Q: What does HSE06 ΔSCF on r²SCAN geometries give for an O atom (neighbours Zn at 1.97 Å (which has 4 O), Zn at 1.99 Å (4 O), Zn at 2.09 Å (4 O), In at 2.16 Å (5 O)) in amorphous indium-zinc oxide (1:2 In:Zn) (defect-free, quenched sample 4) (remark: not checked against measurements; a learned potential made the glass)?
A: The O 1s core-level shift (CLS) from the mean O binding energy in the pristine film is 0.15 eV.

Q: What does r²SCAN ΔSCF give for an O atom (bonded to 3 Al at 1.79 to 1.97 Å; 2.6 Å from the defect's centre; 3.8 Å into the amorphous Al2O3 from the electrode's outer plane) at F on O's site (2.1 Å into the amorphous Al2O3 from the electrode's outer plane) in a stack of metal-insulator-metal stack (amorphous Al2O3, TaN(001) electrodes, O excess of 4.8 atoms/nm²) (remark: atoms' shifts narrowly missed their lab check; one small model of the interface; the stack has a lower, rebuilt form)?
A: The O 1s BE shift vs. the same atom without the defect is 0.31 eV.

Q: What does r²SCAN ΔSCF give for a hydroxyl's O at an O vacancy holding two H (charge +2) in amorphous In-Ga-Zn-O (In:Ga:Zn = 4:1:1) (remark: a learned potential made the glass; without the cell's charged background, about 0.2 eV higher per unit of positive charge; some sites aren't minima in HSE06; some sites include a lasting rearrangement of the glass)?
A: The O 1s XPS binding-energy shift from the element's mean in the defect-free film (7-site average) is 1.63 eV, the shift in O 1s core-electron binding energy (ΔCEBE) from the O average of the film without defects, minimum of 7 sites is 1.24 eV and the O 1s core-level binding energy shift relative to the O average in the defect-free film (maximum over 7 sites) is 2.02 eV.

Task: estimate the PBEsol ΔSCF on HSE06 geometries result for an O atom (bonded to 2 Si at 1.62 to 1.64 Å with an angle of 146°; 1.8 Å from the defect's centre; 2.6 Å into the amorphous SiO2 from the interface) at interstitial H (charge +1; 1.7 Å into the amorphous SiO2 from the interface) in a stack of interface model of monoclinic HfO2(001) on a-SiO2 (remark: atoms' shifts narrowly missed their lab check; one small model of the interface).
Answer: O 1s BE shift vs. the same atom without the defect 0.81 eV, initial-state part of the defect-induced O 1s BE shift (same atom, with vs. without the defect) 0.98 eV and final-state contribution to the O 1s core-level shift relative to the same atom without the defect -0.17 eV

Q: What does LAK ΔSCF on r²SCAN geometries give for an O atom (neighbours Zn at 1.91 Å (which has 3 O), Ga at 2.00 Å (5 O), In at 2.20 Å (7 O), In at 2.55 Å (5 O); 2.71 Å from the defect) at an O vacancy with one H 2.5 Å away (charge -1; as H on metal; the missing O was bonded to 3 In; the metals nearest to the vacant site are In at 1.9 Å, In at 2.2 Å, In at 2.4 Å, In at 2.5 Å and Ga at 3.6 Å) in amorphous In-Ga-Zn oxide (In:Ga:Zn = 5:1:6) (remark: not checked against measurements; a learned potential made the glass; it may ionize in a larger cell; metals trap two of the electrons, and in HSE06 such forms are almost never as stable as charge +1; includes a lasting rearrangement of the glass; without the cell's charged background, about 0.2 eV higher per unit of positive charge)?
A: The O 1s core-level shift (CLS) from the mean O binding energy in the pristine film is 0.06 eV.

Q: What does r²SCAN ΔSCF on r²SCAN+rVV10 geometries give for an O atom (bonded to H and C, and to In of the surface) of intact adsorbed iPrOH on clean InP(110) surface (coverage 0.68 per nm²) (remark: not checked against measurements)?
A: The ΔEB O 1s vs. gas-phase iPrOH O bonded to H and C is -0.66 eV, the initial-state part of the O 1s shift (relative to O bonded to H and C in gaseous iPrOH) is 1.88 eV and the final-state (screening) part of the O 1s shift (relative to O bonded to H and C in gaseous iPrOH) is -2.54 eV.

Task: estimate the r²SCAN ΔSCF on r²SCAN+rVV10 geometries result for an O atom (bonded to O and 2 Zr of the surface) of adsorbed atomic O on clean monoclinic ZrO2(-111) surface (coverage 0.75 per nm²) (remark: not checked against measurements; less sure, as electrons probably drifted into a level that the hole pulls down).
Answer: O 1s BE shift from O with 2 bonded H neighbors in H2O vapor -2.40 eV and final-state contribution to the O 1s core-level shift relative to O bonded to 2 H in gas-phase H2O -4.21 eV

Q: What does r²SCAN ΔSCF give for an O atom (neighbours Ga at 1.91 Å (which has 5 O), In at 2.00 Å (5 O), In at 2.11 Å (6 O); 2.51 Å from the defect) at interstitial H (charge -1; as H on metal; nearest metals In at 1.8 Å, In at 1.9 Å, In at 2.9 Å, In at 3.0 Å and Ga at 3.7 Å) in amorphous indium-gallium oxide (2:1 In:Ga) (remark: not checked against measurements; a learned potential made the glass; usually not the lowest form at this charge; without the cell's charged background, about 0.2 eV higher per unit of positive charge)?
A: The O 1s core-level shift (CLS) from the mean O binding energy in the pristine film is -0.75 eV.

Q: What does LAK ΔSCF on r²SCAN geometries give for an O atom (of a hydroxyl; neighbours Zn at 1.99 Å (which has 4 O), In at 2.24 Å (4 O), In at 2.44 Å (6 O); H at 0.973 Å; 0.97 Å from the defect) at interstitial H (charge -1; as a hydroxyl; nearest metals Zn at 2.4 Å, In at 2.7 Å, In at 2.8 Å, In at 2.8 Å and Ga at 3.4 Å) in amorphous In-Ga-Zn-O (In:Ga:Zn = 4:2:3) (remark: a learned potential made the glass; it may ionize in a larger cell; metals trap two of the electrons, and in HSE06 such forms are almost never as stable as charge +1; includes a lasting rearrangement of the glass; without the cell's charged background, about 0.2 eV higher per unit of positive charge)?
A: The O 1s core-level shift (CLS) from the mean O binding energy in the pristine film is 2.20 eV.

Task: estimate the HSE06 ΔSCF on r²SCAN+rVV10 geometries result for an O atom (in C4H10O2Sb; bonded to C and Sb; one of 2 alike) of the adsorbed product of the step N-H* + Sb(OEt)3 → N-Sb(OEt)2* + EtOH on β-Si3N4(0001) surface with 6.0 NH2 and 6.0 NH groups per nm² (coverage 0.67 per nm²) (remark: not checked against measurements; the product may have lower forms; less sure, as electrons probably drifted into a level that the hole pulls down).
Answer: core-level O 1s binding-energy shift (relative to O bonded to C and Sb in gaseous Sb(OEt)3) -1.66 eV

Q: What does HSE06 ΔSCF on r²SCAN geometries give for an O atom (neighbours Zn at 1.93 Å (which has 4 O), Zn at 2.04 Å (4 O), In at 2.20 Å (5 O), In at 2.43 Å (6 O); 2.5 Å from the defect) at an O vacancy holding one H (charge +1; as H on metal; the missing O was bonded to 2 In and 2 Zn; nearest metals Zn at 1.9 Å, In at 2.1 Å, In at 2.2 Å, Zn at 2.3 Å and Zn at 3.0 Å) in amorphous In-Zn oxide (In:Zn = 1:1) (remark: not checked against measurements; a learned potential made the glass; without the cell's charged background, about 0.2 eV higher per unit of positive charge)?
A: The O 1s core-level shift (CLS) from the mean O binding energy in the pristine film is 0.23 eV.

Task: estimate the PBEsol ΔSCF on HSE06 geometries result for an O atom (bonded to 2 Si at 1.65 to 1.67 Å with an angle of 146°; 2.0 Å from the defect's centre; 0.1 Å into the Si from the interface) at a Si dangling bond (backed by two Si and one O) with added F (charge 0; 0.2 Å into the Si from the interface) in a stack of Al2O3/Si(001) (remark: atoms' shifts narrowly missed their lab check; one small model of the interface; includes this model's interface dipole).
Answer: O 1s binding energy shift relative to the average inside the defect-free amorphous Al2O3 -0.26 eV, O 1s binding energy shift due to initial-state effects, relative to the line averaged over the interior of the amorphous Al2O3 before the defect is introduced 0.62 eV and ΔBE(O 1s), final-state component, w.r.t. avg. BE inside defect-free a-Al2O3 -0.88 eV